DFT results

a Si dangling bond with three C neighbors and an added H atom near the 4H-SiC(1-100)/SiO2 interface (0.4 Å deep in the 4H-SiC, measured from interface 2) was studied in DFT (r2SCAN) (remark: one site in one model; shallow levels aren't counted; a lower structure may be missing), where its stable charge across the gap of 4H-SiC equals 0.00 e.